First-principles data

AuInTe2 (I-42d) was studied in DFT (r2SCAN), where its lowest zone-center optical phonon frequency (negative if imaginary) equals 15.77 1/cm. Within DFT (PBEsol), Ge3Pb2Sn3 (R3m) is found to have a lowest zone-center optical phonon frequency (negative if imaginary) of 24.82 1/cm. AlCoLiV (F-43m) (-1.2% biaxial strain in the (001) plane) was studied in hybrid DFT (HSE06), where its lowest zone-center optical phonon frequency (negative if imaginary) equals 227.8 1/cm. Ba2BrN2 (C2/c) was studied in DFT (r2SCAN), where its lowest zone-center optical phonon frequency (negative if imaginary) equals 57.88 1/cm. YSbO2S (P3m1) was studied in DFT (PBEsol), where its lowest zone-center optical phonon frequency (negative if imaginary) equals 92.45 1/cm, its orientationally averaged electronic relative permittivity ε_r,∞ equals 8.107, its directionally averaged long-wavelength refractive index equals 2.847 and its n_e − n_o equals -0.023. MgO3Pd (P6_322) was studied in r2SCAN+D3(BJ), where its lowest zone-center optical phonon frequency (negative if imaginary) equals 175.4 1/cm, its orientationally averaged electronic relative permittivity ε_r,∞ equals 5.940 and its directionally averaged long-wavelength refractive index equals 2.437. Within SevenNet-0+D3(BJ) (machine-learned potential), B2BaMgO5 (C2) (+0.5% biaxial strain in the (100) plane) is found to have a lowest zone-center optical phonon frequency (negative if imaginary) of 102.8 1/cm. N4TaY3 (Cmmm) was studied in DFT (PBEsol), where its lowest zone-center optical phonon frequency (negative if imaginary) equals 110.0 1/cm, its electron-phonon coupling constant λ equals 0.562 and its mean free path of electrons at 300 K equals 7.009 nm. 3R-niobium disulphide (+0.5% biaxial strain in the (0001) plane) was studied in HSE06+D3(BJ), where its lowest zone-center optical phonon frequency (negative if imaginary) equals 235.5 1/cm. Zr2PdGa (P4/mmm) was studied in DFT (PBEsol), where its lowest zone-center optical phonon frequency (negative if imaginary) equals 102.5 1/cm, its ρ_ab (phonon-limited, 300 K) equals 21.39 μΩ-cm, its ρ_c (phonon-limited, 300 K) equals 34.99 μΩ-cm, its electron-phonon coupling constant λ equals 0.373 and its mean free path of electrons at 300 K equals 6.472 nm. Cl3IPt (C2/m) (-1.2% biaxial strain in the (001) plane) was studied in r2SCAN+D3(BJ), where its lowest zone-center optical phonon frequency (negative if imaginary) equals 55.91 1/cm. OsPt5 (Cmmm) was studied in DFT (PBEsol), where its lowest zone-center optical phonon frequency (negative if imaginary) equals 98.95 1/cm. CaMnSe2 (R-3m) was studied in DFT (r2SCAN) (remark: not the ground state), where its lowest zone-center optical phonon frequency (negative if imaginary) equals 108.7 1/cm. Within DFT (PBEsol), CsF6RbSn2 (Amm2) is found to have a lowest zone-center optical phonon frequency (negative if imaginary) of 20.97 1/cm, an orientationally averaged electronic relative permittivity ε_r,∞ of 2.873 and a directionally averaged long-wavelength refractive index of 1.695. CdSeSnTe3Tl2 (Cm) was studied in PET-MAD-S 1.6 (machine-learned potential), where its lowest zone-center optical phonon frequency (negative if imaginary) equals 25.66 1/cm. AlN5Sc4 (Immm) was studied in DFT (PBEsol) (remark: doubtful), where its lowest zone-center optical phonon frequency (negative if imaginary) equals 90.75 1/cm.